Computed values

crystal & system & functional & remark & harmonic wavenumber [cm-1] \\
\hline
OH-terminated amorphous SiO₂ (4.1 OH nm⁻²) & band of the Si-O stretch of OH bonded to Si (the lower in wavenumber of 2 such; one mode per cell) at the reacting site before the step O-H* + O-SiCl3* → (O)2SiCl2* + HCl (earlier: SiCl4 binds at O-H and loses Cl as HCl), 1.5 nm² surface cell & PBEsol & such values missed their lab check in r2SCAN+rVV10; one small patch, and a learned potential made the glass & 907 \\